| compound | space group | system | functional | remark | result |
|---|---|---|---|---|---|
| Mo5Si3 | I4/mcm | (100) surface, outer planes as cut: Mo2/Si2/Mo2/Mo2 at depths of 0.0/0.9/1.4/1.9 Å, axes: 9.7 × 9.7 × 4.9 Å | rev-vdW-DF2 | not checked against measurements | WF 4.2 eV |
| reaction Ta(N(CH3)2)2(NH2)* → Ta(N(CH3)2)2(NH)* + H* on N-terminated ε-TaN(10-11) | - | - | harmonic transition-state theory on RPBE//rev-vdW-DF2 | - | log10(k_f/s⁻¹) at 200 °C 3.5; log10(k_f/s⁻¹) at 300 °C 5.1; log10(k_f/s⁻¹) at 400 °C 6.3; log10 of the reverse rate coefficient in s⁻¹ per surface site at 300 °C, for unit coverages of the reacting species -8.6 |
| a-SiO₂ slab with 4.1 surface OH per nm² | - | reaction O-H* + MoF6 → O-MoF5* + HF at a full inhibitor layer of trimethoxy(propyl)silane (bound by Si(nPr)(OMe)3 + H* → SiC5H13O2* + CH4O; 2.8 per nm²), simulation cell cross-section 1.45 nm² | r2SCAN+rVV10 | one patch of a glass that a learned potential made; the slab has a lower form | interatomic distance between the reacting hydrogen and fluorine atoms at the transition state 1.10 angstrom; interatomic distance between the reacting molybdenum and oxygen atoms at the transition state 2.13 angstrom; interatomic distance between the reacting oxygen and hydrogen atoms at the transition state 1.26 angstrom; interatomic distance between the reacting molybdenum and fluorine atoms at the transition state 2.19 angstrom |
| Ti-N cleavage by aqueous OH⁻ etchant on surface-oxidized Ti nitride (surface cluster model Ti(OH)₃-NHTi(OH)₃) | - | microsolvated by 3 additional H2O, c(etchant) = 1 mol/L, bond hydrolysis | r2SCAN-D4/SMD//B3LYP-D4 | this method missed its lab check; the change with temperature is unreliable; the metal has fewer neighbors than in many solids, so may react far more easily than its film; the metal may hold too few waters; ωB97M-V's barriers on metals are below measured ones; forms with a further bridge, which can be much lower, were left out | per-bond log10 TST rate (rate in s⁻¹) for 1 M etchant at T = 80 °C 12.2 |
| amorphous InGaZnO₄ surface with OH at an areal density of 6.9 nm⁻² | - | N atom (in a molecule with no bond to the surface; bonded to H and 2 Si; accepting an H bond from O, donating an H bond to O) of intact adsorbed SiMe3(NHSiMe3), θ = 0.86 nm⁻² | r2SCAN ΔSCF on r2SCAN+rVV10 geometries | not checked against measurements; one small patch, and a learned potential made the glass; the surface is metastable, as it has a lower form | core-level N 1s binding-energy shift (relative to N bonded to H and 2 Si in gaseous SiMe3(NHSiMe3)) -0.55 eV; initial-state part of the N 1s shift (relative to N bonded to H and 2 Si in gaseous SiMe3(NHSiMe3)) 0.57 eV; final-state (screening) part of the N 1s shift (relative to N bonded to H and 2 Si in gaseous SiMe3(NHSiMe3)) -1.12 eV |
| neutral Cd atom interacting with a neutral In atom in vacuum | - | lowest-energy spin-unrestricted solution found | scalar-relativistic Hartree-Fock | unlike r2SCAN's | N_α − N_β at R = 0.5 Å 3; N_α − N_β at R = 0.7 Å 3; N_α − N_β at R = 1.6 Å 3; N_α − N_β at R = 1.8 Å 3 |
| the gas-phase insertion Si(CH3)4 + SiH2 → CH3SiH2Si(CH3)2CH3 | - | - | transition-state theory with Eckart tunneling on r2SCAN-D4//ωB97X-D3(BJ) | the same calculation in ωB97M-V missed its lab check on rates; may be far slower at low pressure | log10 of the high-pressure-limit rate constant (cm³ molecule⁻¹ s⁻¹) at 100 °C -16.3; log10 of the high-pressure-limit rate constant (cm³ molecule⁻¹ s⁻¹) at 200 °C -15.7; log10 of the high-pressure-limit rate constant (cm³ molecule⁻¹ s⁻¹) at 300 °C -15.4; log10 of the high-pressure-limit rate constant (cm³ molecule⁻¹ s⁻¹) at 400 °C -15.1 |
| Si–O bond cleavage in SiO* to form Si* and O* on Si-terminated IrSi(011) (axis convention b < a < c) | - | - | RPBE//rev-vdW-DF2 | - | reaction barrier measured from the adsorbed reactant 1.70 eV; E_TS − E(gas-phase reactant) -0.96 eV |
| W at the coincidence interface of Mo(110) with N-terminated TiN(111) | - | substituting on the most open Mo site, one solute atom per 0.98 nm², matched at 14:13 surface cells, rotated by 0.8°, TiN strained by 0.2% and -2.7% | r2SCAN | not checked against measurements; an idealized interface, with no sites tried inside the TiN | E_seg vs. substitutional solute in bulk Mo (E_seg < 0: segregation favored) 0.04 eV |
| Pca2_1 HfO₂ (100) slab in vacuum (8 cation layers) | - | polar axis: c, in-plane lattice: relaxed, reference area: as cut, adsorbates: none | r2SCAN+rVV10 | not checked against measurements | avg. bond length (cation layer no. 1 from the surface, top/bottom avg.) 2.045 angstrom; avg. bond length (cation layer no. 2 from the surface, top/bottom avg.) 2.109 angstrom; avg. bond length (cation layer no. 3 from the surface, top/bottom avg.) 2.120 angstrom; avg. bond length (cation layer no. 4 from the surface, top/bottom avg.) 2.125 angstrom |
| (112̄5)[11̄00] STGB in hcp Ti | - | - | LDA + Landauer transport | the same calculation in r2SCAN missed its lab check; a lower structure may exist; may depend on the cell's size; its magnetic state is unsure | AR_↑ 6.90 fΩ m²; spin-down resistance-area product 6.90 fΩ m² |
| a-InGaO (In:Ga = 1:1) | - | Ga atom (bonded to 4 O; 3.94 Å from the defect) at an O vacancy holding one H (charge -1; as H on metal; the missing O was bonded to 1 In and 2 Ga; nearest metals Ga at 1.9 Å, Ga at 2.1 Å, In at 2.2 Å, In at 3.5 Å and Ga at 3.7 Å) | r2SCAN | not checked against measurements; a learned potential made the glass; metals trap two of the electrons, and in HSE06 such forms are almost never as stable as charge +1; without the cell's charged background, about 0.2 eV higher per unit of positive charge; with the core hole its sign may differ | initial-state ΔBE(Ga 1s) vs. the Ga mean in the defect-free film 0.03 eV; defect-induced initial-state shift in the Ga 1s binding energy of the same atom -0.01 eV |